Computed values

Compound	Symmetry	Case	Method	Remark	Result
a-HfO2 with an OH site density of 6.7 sites/nm²	-	reaction SiMe3(NEt2) → SiMe3* + NEt2* (SiMe3(NEt2) = (diethylamino)trimethylsilane), in-plane cell area 1.19 nm², pressure of the gas 10 Pa	transition-state theory on rev-vdW-DF2//r2SCAN+rVV10	this method missed its lab check on sticking probabilities; one patch of a glass that a learned potential made; with estimated vibrations	log10 of the rate constant of the reaction from the adsorbed state in s⁻¹ (250 °C) -6.1
Mo	Im-3m	free-standing 1.12 nm thick (110) film, 5 atomic layers, with 7.1 H atoms/nm² adsorbed in an ordered layer on the top face	DFT-r2SCAN	not checked against measurements	adsorption energy per H atom (against ½ H2, negative if bound, without zero-point energy) -0.80 eV